initially bare tetragonal SrTiO3(001), SrO-ended, after replacing 14.9 O per nm² by S, 1.21 nm² cell by r²SCAN+rVV10 (remark: a rebuilt layer, which a real surface needn't reach; the slab may be too thin) → valence band maximum of the slab's upper half relative to vacuum -5.07 eV, lowest unoccupied state in the upper half of the slab, referenced to the vacuum level -3.95 eV
HF/fluorinated anatase TiO2(001) at 4.7 HF per nm², with 4.7 terminal F per nm², 1.28 nm² cell by HSE06//r²SCAN+rVV10 (remark: a rebuilt layer, which a real surface needn't reach) → valence band maximum of the slab's upper half relative to vacuum -8.89 eV, lowest unoccupied state in the upper half of the slab, referenced to the vacuum level -5.05 eV
hydroxylated α-Al2O3(1-102), with 4.1 terminal OH and 4.1 bridging OH per nm², after adsorbing 3.3 HF per nm², 1.22 nm² cell by HSE06//r²SCAN+rVV10 (remark: the starting surface has a lower form) → valence band maximum of the slab's upper half relative to vacuum -7.49 eV, lowest unoccupied state in the upper half of the slab, referenced to the vacuum level -1.00 eV